Computed values

| Formula | Space group | Case | Method | Result |
|---|---|---|---|---|
| Sn2GeSi2 | R3m | +2% biaxial strain in the (0001) plane | GFN1-xTB (tight binding) | E(ε) − E(0) 7.287 meV atom⁻¹; average in-plane stress (σxx + σyy)/2 (tensile > 0) 2.139 GPa |
| silica | Fddd, #70 | +3.6% uniaxial deformation along [001] | non-SCC DFTB (tight binding) | E(ε) − E(0) 5.348 meV atom⁻¹; σ_uniaxial (tensile > 0) 3.831 GPa |
| GeSi3 | P3m1, #156 | under biaxial strain of +1% in the (10-10) plane | DFT (PBE) | E(ε) − E(0) 2.535 meV atom⁻¹; average in-plane stress (σxx + σyy)/2 (tensile > 0) 1.878 GPa |
| FeSn2 | Fmmm | -2% uniaxial strain along [001] | SevenNet-0 (machine-learned potential) | E(ε) − E(0) 1.836 meV atom⁻¹; σ_uniaxial (tensile > 0) -1.584 GPa |
| cubic cobalt diselenide | - | +2% axial strain along [111] at fixed cross-section | PET-MAD-S 1.6 (machine-learned potential) | E(ε) − E(0) 3.410 meV atom⁻¹; σ_uniaxial (tensile > 0) 3.282 GPa |
| HfTiN2 | P4/mmm | -1.5% biaxial strain in the (001) plane | PET-OMat-S (machine-learned potential) | E(ε) − E(0) 9.246 meV atom⁻¹; average in-plane stress (σxx + σyy)/2 (tensile > 0) -9.515 GPa |
| Y2Sc2AlIn3N8 | P2, #3 | -0.75% uniaxial deformation along [001] | DFT (PBE) | E(ε) − E(0) 0.622 meV atom⁻¹; σ_uniaxial (tensile > 0) -2.100 GPa |
| Ti2CO2 | I-4m2 | +3% uniaxial strain along [100] | DFT (PBE) | E(ε) − E(0) 6.152 meV atom⁻¹; σ_uniaxial (tensile > 0) 4.798 GPa |
| La2Co3Cu3 | Pmmm, #47 | under biaxial strain of -2.4% in the (001) plane | DFT-LDA | E(ε) − E(0) 8.804 meV atom⁻¹ |
| Ru4GeSi3 | R3, #146 | +1.5% uniaxial deformation along [0001] | MACE-MPA-0 (machine-learned potential) | E(ε) − E(0) 2.888 meV atom⁻¹; σ_uniaxial (tensile > 0) 4.428 GPa |
| zirconium titanate | I-4m2, #119 | +0.5% uniaxial deformation along [110] | rigid-ion Morse (force field) | E(ε) − E(0) 0.193 meV atom⁻¹; σ_uniaxial (tensile > 0) 0.964 GPa |
| Ag3Cu4Al3 | P3m1, #156 | under biaxial strain of +1.5% in the (0001) plane | PET-MAD-S 1.6 (machine-learned potential) | E(ε) − E(0) 3.592 meV atom⁻¹; average in-plane stress (σxx + σyy)/2 (tensile > 0) 2.507 GPa |